Task: estimate the LDA+U result for a monoclinic Al2V2O7(001) slab (space group C2/c) (film 9.7 angstroms in thickness).
Answer: largest spin moment on one atom 1.076 μB

Task: estimate the PBEsol+U result for trigonal BaOsCoO6 (space group P312).
Answer: largest spin moment on one atom 2.777 μB